{"formula": "rock-salt MgO co-substituted with 1 Sc at Mg sites and 1 N at O sites in 16 formula units", "case": "lowest-energy configuration found, zero stress, space group I4mm, pseudocubic axes with a ≤ b ≤ c", "xc": "PBEsol", "remark": "the same calculation in r2SCAN+rVV10 missed its lab check", "soft-mode frequency along a [cm-1]": 377, "soft-mode frequency along b [cm-1]": 377, "soft-mode frequency along c [cm-1]": 353, "soft-mode share of the ionic permittivity along a": 0.60, "soft-mode share of the ionic permittivity along b": 0.60, "soft-mode share of the ionic permittivity along c": 0.34}